crystal & symmetry & system & functional & remark & result \\
\hline
Ga3AlP4 & P-43m & Na on Ga's site, an ordered alloy & HSE06 & - & transition level above valence band (0/-1) 0.45 eV; transition level below conduction band (0/-1) 1.84 eV; transition level above valence band (-1/-2) 0.78 eV; transition level below conduction band (-1/-2) 1.51 eV \\
bare monoclinic ZrO2(001) & - & S atom (in C2H5S; bonded to C, and to 2 Zr of the surface) of reacted EtSH (split into C2H5S (on Zr) and H (on O)), coverage 0.93 per nm² & PBEsol ΔSCF on r2SCAN+rVV10 geometries & not checked against measurements; the surface is metastable, as it has a lower form; other products may be lower & core-level S 2p3/2 binding-energy shift (relative to S bonded to H and C in gaseous EtSH) -1.96 eV \\
pseudomorphic Si0.75Ge0.25 on Si(001) & - & Si atom (bonded to 3 Si at 2.35 to 2.40 Å; 2.1 Å from the defect's centre; 7.6 Å into the Si from the other interface) at a Si vacancy (charge -1; spin moment 1 μB; 7.5 Å into the Si from the interface) in a stack & PBEsol ΔSCF on HSE06 geometries & atoms' shifts narrowly missed their lab check; one small model of the interface; the frozen core made Si's shifts 12% too large in test molecules & initial-state part of the Si 2p shift (relative to the same atom without the defect) -0.39 eV \\
hydroxylated m-HfO₂(1̄11) with 2.3 terminal and 2.3 bridging OH groups per nm² & - & band of the antisymmetric Hf-O stretch of O bonded to three Hf and Mo (mixed with the symmetric Mo-F stretch of F bonded to Hf and Mo; the 2nd highest in wavenumber of 3 such; one mode per cell) at the reacting site after the step O-MoF5* + H2O → O-MoF4(OH)* + HF (earlier: MoF6 binds at O-H and loses F as HF), cell covering 1.3 square nanometres & PBEsol & such values missed their lab check in r2SCAN+rVV10; other bonds also changed, which the equation doesn't show; the product may have lower forms & harmonic wavenumber 525 cm-1 \\
Al-doped polar orthorhombic Hf₀.₂₅Zr₀.₇₅O₂ (Pca2₁) with Al on 6.25% of cation sites and charge-compensating vacancies on 1.56% of O sites & - & zero pressure, one Zr₂₃Hf₇Al₂O₆₃ SQS & HSE06 & not checked against measurements & computed band gap (counting any defect levels) 5.21 eV \\
an extra Sn atom in amorphous Ti35Al15N50 & - & relaxed from the largest voids, mean over sites & PBEsol on r2SCAN geometries & the same calculation in r2SCAN missed its lab check; a learned potential made the glass; other atoms move most in some hops; single hops understate the barrier to diffusion & barrier of the easiest single hop 1.90 eV; solution energy at the easiest hop's saddle (against bulk Sn) 3.40 eV \\
bare AlN(101̄0) surface & - & C atom (bonded to 3 H and C; one of 2 alike) of intact adsorbed acetylacetone (enol), 1.08 nm⁻² coverage & HSE06 ΔSCF on r2SCAN+rVV10 geometries & not checked against measurements; at best metastable, as a reacted form is lower & core-level C 1s binding-energy shift (relative to C bonded to 3 H and C in gaseous Hacac, a mean over 2 such atoms) -1.00 eV \\
Ge4SeS3 & P-1 & Pd on Ge's site, an ordered alloy, on the 2i site with 2 S + 1 Se neighbours at a mean 2.48 Å, with the pure elements as reservoirs & HSE06 & a hybrid suits this metal reservoir poorly; not checked against measurements & formation energy with Fermi level in mid gap 0.11 eV; most stable charge with Fermi level in mid gap -1 e; formation energy with Fermi level at valence band top (charge 0) 0.25 eV; formation energy with Fermi level at valence band top (charge -1) 0.93 eV; formation energy with Fermi level at valence band top (charge -2) 1.88 eV \\
In₂O₃ in the amorphous state & - & O atom (bonded to 3 In; to 4 In without the defect; 2.56 Å from the defect) at an O vacancy holding one H (charge +1; as H on metal; the missing O was bonded to 4 In; nearest metals In at 2.0 Å, In at 2.1 Å, In at 2.2 Å, In at 2.9 Å and In at 3.5 Å) & LAK on r2SCAN geometries & such values missed their lab check; a learned potential made the glass & quadrupole coupling C_Q of ¹⁷O 4.15 MHz \\
α-Al₂O₃ & - & complex of Zn at the Al position and the Al vacancy, charge -1, spin 3/2, about C1 symmetry, nucleus: O with 3 Al at 1.87 to 1.93 Å, 3.26 Å from the atom with the most spin & PBEsol on HSE06 geometries & the ground state is unsure & isotropic ¹⁷O hyperfine coupling a -8.92 MHz; axial ¹⁷O hyperfine coupling b (A∥ = a + 2b) -29.5 MHz; quadrupole coupling eQVzz/h of ¹⁷O -8.33 MHz; net spin on the atom (in its Voronoi cell) 0.573 electrons \\
amorphous In-Ga-Zn oxide (In:Ga:Zn = 3:2:1) & - & O atom (bonded to 3 In; 3.10 Å from the defect) at an O vacancy with one H 2.8 Å away (charge -1; as H on metal; the missing O was bonded to 4 In; the metals nearest to the vacant site are In at 1.7 Å, In at 2.0 Å, In at 2.2 Å, In at 2.4 Å and Ga at 3.4 Å) & HSE06 on r2SCAN geometries & such values missed their lab check; a learned potential made the glass; it may ionize in a larger cell; metals trap two of the electrons, and in HSE06 such forms are almost never as stable as charge +1; the sign means little, as η is near 1 & quadrupole coupling C_Q of ¹⁷O 5.51 MHz \\
Si(111)-(2×2) with adatoms and rest atoms, originally bare, with an adsorbed HCl density of 7.8 nm⁻² & - & reaction HCl(g) → HCl(surface, split or whole), simulation cell with a 1.53 nm² cross-section parallel to the surface & r2SCAN+rVV10 & this method missed its lab check on metals; a rebuilt layer, which a real surface needn't reach & mean reaction energy (from zero up to this coverage) -1.86 eV; mean reaction energy (from 5.9 per nm² up to this coverage) -0.47 eV \\
polar Pca2₁ phase of ZrO₂ with 9.38 cat.% La and 9.38 cat.% V & - & zero stress, single Zr₂₆La₃V₃O₆₄ SQS cell, homogeneous polarization switching with polar and spacer layers interchanged & HSE06 on r2SCAN+rVV10 geometries & not checked against measurements; the polar phase is strongly distorted & switching barrier 28.6 meV per formula unit \\
uncovered (010) surface of beta-phase Ga₂O₃ & - & etch step CHF3(g) → CF2 (near the surface, with no covalent bond to it) + F (on 2 Ga) + H (on 1 O) (CHF3 breaking its C-F bond), computational cell spanning 1.37 nm² in the surface plane & HSE06-D3(BJ)//r2SCAN+rVV10 & not checked against measurements; the surface is metastable, as it has a lower form & adsorption energy before reaction (negative if bound) -0.55 eV; reaction energy (from the separated reactants to the product) -0.02 eV \\
CoSi₂ & Fm3̄m & F randomly substituted for Co, defect-to-lattice-site ratio 12.1:100, corresponding to 36% of the cobalt positions & LDA on PBEsol geometries & the lattice partly rebuilt itself on relaxing; a cell changed shape, which a film might not allow & density of states at the Fermi level 0.23 states/(eV atom) \\
WSe₂ & - & primary knock-on selenium atom, 2H stacking, CN = 3 (W), 150-atom cell, 0 K, cell parameters from r2SCAN+rVV10, launched about 3° from a bond line, towards the bonded atom, 3° off the nearest bond, 46° to c, miss distance 0.1 Å from the W atom 2.5 Å in front, one MD trajectory, 35.7 eV PKA & r2SCAN molecular dynamics & - & distance of the struck atom from its site (at 692.94 fs) 0.40 Å; distance of the struck atom from its site (at 1040.77 fs) 0.66 Å \\
the aqueous cleavage of the B-O bond of B(OH)F-OSi(OH)3 (a cluster model of borosilicate glass) by water (helped by NH3) & - & 3 further explicit waters, etchant at 1 mol/L, associative path & ωB97M-V/SMD//B3LYP-D4 & this method missed its lab check & electronic energy of the product complex relative to the separated reactants -65.7 kJ/mol \\
zinc-blende InP & F4̄3m & complex of O at the P position and the In vacancy, charge -2, C3v symmetry, local vibrational mode: the 2nd highest of 2, in a phonon gap & PBEsol at r2SCAN's lattice & its lab check passed, but had no case like this; the cell may be too small & harmonic wavenumber (64-site cell, one k-point) 201 cm-1 \\
substitutional W on the Ta site 0.6 Å below the N-terminated ε-TaN(101̄1) surface & - & - & BEEF-vdW on rescaled rev-vdW-DF2 geometries & the same calculation in rev-vdW-DF2 missed its lab check on pure metals & substitution energy (W taken from solid W, Ta returned to solid Ta) 1.53 eV; segregation energy (from the like site 3.7 Å deep, negative if this site is favored) -0.68 eV \\
2H-MoSe2 & P63/mmc & Er on Mo's site & HSE06 & the carriers may be the host's own; not checked against measurements; 4f levels left out & transition level above valence band (0/-1) 0.29 eV; transition level below conduction band (0/-1) 1.13 eV; transition level above valence band (-1/-2) 0.77 eV; transition level below conduction band (-1/-2) 0.65 eV \\
the gas-phase dissociative electron attachment e⁻ + Ga(NH2)(NHtBu)2 → Ga(NH2)(NHtBu)⁻ + NHtBu & - & - & ωB97M-V//ωB97X-D3(BJ) & not checked against measurements & thermochemical threshold energy at 0 K 1.99 eV \\
pristine rutile GeO₂(110) & - & etch step *OH + *OH → *O + H2O(g) (H2O forming from OH and a neighbouring OH; once the site has reacted with 2 HF), computational cell spanning 1.07 nm² in the surface plane & r2SCAN+rVV10 & not checked against measurements; sensitive to the slab's thickness; the initial surface may have a lower form & reaction energy (to the separated products) 3.45 eV; reaction energy (to the adsorbed products, before desorption) 1.40 eV \\
amorphous Ga-Zn oxide (Ga:Zn = 5:1) & - & O atom (bonded to 2 Ga and 1 Zn at 1.82 to 1.93 Å), defect-free, quenched sample 3 & r2SCAN with semicore states & such values missed their lab check; a learned potential made the glass & quadrupole coupling C_Q of ¹⁷O 5.47 MHz \\
H-terminated Ge(100)-(2×1) (one H per dimer atom) & - & surface Ge atom (bonded to 3 Ge, and to C of the adsorbate; level with the adsorbate-free surface's top heavy atom) beside the adsorbed product of the step Ge-H* + AlMe2(OiPr) → Ge-Me* + AlHMe(OiPr), 0.78 nm⁻² coverage & r2SCAN ΔSCF on r2SCAN+rVV10 geometries & a 3p hole stands in for the 3d one; the product may have lower forms & core-level Ge 3d5/2 binding energy (from the vacuum level of the adsorbate-free surface, calibrated to one measured line) 33.79 eV; core-level Ge 3d5/2 binding-energy shift (relative to the substrate's own line) 0.13 eV; initial-state part of the Ge 3d5/2 shift (relative to the substrate's own line) -0.05 eV; final-state (screening) part of the Ge 3d5/2 shift (relative to the substrate's own line) 0.18 eV \\